{"compound": "Ga3 In1 Sb4", "space_group": "Amm2, No. 38", "method": "r2SCAN meta-GGA", "E_f [eV/atom]": -0.22}
{"compound": "In2GaAlO6", "space_group": "R3", "system": "+0.8% biaxial strain in the (0001) plane", "method": "DFT (PBE)", "(0001) out-of-plane strain [%]": -0.641}